Within LDA, TiMoSe4 in P-6m2, hexagonal is found to have a mean density of states in a window of roughly ±0.4 eV centred on E_F of 0.329 states/eV per atom.

A neutral Zr vacancy (site 3 of 3) in Zr4CN3 in P4/mmm (under +2.4% of biaxial strain in the (001) plane, 32-atom cell) was studied in LDA, where its mean density of states in a window of roughly ±0.4 eV centred on E_F equals 0.263 states/eV per atom.

V_Mg (q = 0) in half-Heusler MgCuBi in F-43m, cubic (simulation box of 24 atoms) was studied in GGA-PBE, where its mean density of states in a window of roughly ±0.4 eV centred on E_F equals 0.221 states/eV per atom.

Within LDA, a neutral Au interstitial in PtAu in R-3m (32-atom cell) (remark: doubtful) is found to have a mean density of states in a window of roughly ±0.4 eV centred on E_F of 0.666 states/eV per atom.

YTh3P7Cl in P1, triclinic (pair in the close arrangement) was studied in GGA-PBEsol (remark: doubtful: the average over energy may be far from the value at the Fermi level itself, and can even change the other way), where its mean density of states in a window of roughly ±0.4 eV centred on E_F equals 0.133 states/eV per atom.

Within GGA-PBE, HfTaSi in Fmmm, orthorhombic is found to have a mean density of states in a window of roughly ±0.4 eV centred on E_F of 0.531 states/eV per atom.

Within LDA, Hg substituting for In in Ni6InAs in P4/mmm (1 in 4) (remark: doubtful) is found to have a mean density of states in a window of roughly ±0.4 eV centred on E_F of 0.739 states/eV per atom.

Within GGA-PBEsol, Ta2WVO8 in P2/m, monoclinic is found to have a mean density of states in a window of roughly ±0.4 eV centred on E_F of 0.498 states/eV per atom, an electron spin polarization in an energy window around E_F of 28.83 % and a highest spin moment of any atom of 1.524 Bohr magnetons.

Zn_Al in CsCl-type cobalt aluminide (dopant: Zn, 12.5%) was studied in AM05, where its mean density of states in a window of roughly ±0.4 eV centred on E_F equals 0.469 states/eV per atom.

Within SCAN, C_i (q = 0) in Hf2TiWSi8 in C222, orthorhombic (simulation box of 24 atoms) is found to have a mean density of states in a window of roughly ±0.4 eV centred on E_F of 0.294 states/eV per atom.

O_i (q = 0) in Ti3WSi8 in C2, monoclinic (simulation box of 36 atoms) was studied in GGA-PBE, where its mean density of states in a window of roughly ±0.4 eV centred on E_F equals 0.377 states/eV per atom.

V_Te (q = 0) (next to 3 W) in TaW3S6Te2 in P3m1, trigonal (simulation box of 36 atoms) was studied in PBE+D3(BJ) (remark: doubtful), where its mean density of states in a window of roughly ±0.4 eV centred on E_F equals 0.268 states/eV per atom.

TiHf2Si6 in C222, orthorhombic was studied in GGA-PBEsol, where its mean density of states in a window of roughly ±0.4 eV centred on E_F equals 0.394 states/eV per atom.

Within SCAN, HfZrCN in P3m1 is found to have a mean density of states in a window of roughly ±0.4 eV centred on E_F of 0.283 states/eV per atom.

Within PBE+D3(BJ), V_Mo (q = 0) in TaMoSSe3 in P3m1, trigonal (simulation box of 24 atoms) is found to have a mean density of states in a window of roughly ±0.4 eV centred on E_F of 0.683 states/eV per atom.

Within GGA-PBEsol, Al_Ta (q = 0) (site 1 of 3) in TiTa3Al2C2 in P3m1, trigonal (simulation box of 32 atoms) is found to have a mean density of states in a window of roughly ±0.4 eV centred on E_F of 0.331 states/eV per atom.

Ti3CrFe4S8 in P-3m1, trigonal was studied in LDA, where its mean density of states in a window of roughly ±0.4 eV centred on E_F equals 0.933 states/eV per atom, its electron spin polarization in an energy window around E_F equals -42.34 % and its highest spin moment of any atom equals 2.505 Bohr magnetons.

V_C (q = 0) (next to 1 Hf, 2 Nb and 3 Ta) in HfTa2NbC4 in P2/m, monoclinic (simulation box of 32 atoms) was studied in r²SCAN, where its mean density of states in a window of roughly ±0.4 eV centred on E_F equals 0.269 states/eV per atom.

Re_Mo in TaMoS4 in P-6m2, hexagonal (biaxial ε_∥ = -1.2% on (0001), doping level 1/4) was studied in LDA, where its mean density of states in a window of roughly ±0.4 eV centred on E_F equals 0.387 states/eV per atom.

Bi_Ga (q = 0) (next to 2 As and 2 Bi) in Ga3AsBi2 in Cm, monoclinic (simulation box of 30 atoms) was studied in GGA-PBE, where its mean density of states in a window of roughly ±0.4 eV centred on E_F equals 0.088 states/eV per atom.

Within GGA-PBEsol, Ti_Sc in ScZrGa2Ge2 in C2, monoclinic (1 out of 6) is found to have a mean density of states in a window of roughly ±0.4 eV centred on E_F of 0.416 states/eV per atom.

Within rev-vdW-DF2, Mo2SeTe3 in P21/m is found to have a mean density of states in a window of roughly ±0.4 eV centred on E_F of 0.369 states/eV per atom.

Within GGA-PBE, Al substituting for Au in Au in Fm-3m (1 in 27) (remark: doubtful) is found to have a mean density of states in a window of roughly ±0.4 eV centred on E_F of 0.252 states/eV per atom.

N_O in α-tin monoxide in P4/nmm, tetragonal (1 out of 16) was studied in PBE+D3(BJ), where its mean density of states in a window of roughly ±0.4 eV centred on E_F equals 0.095 states/eV per atom.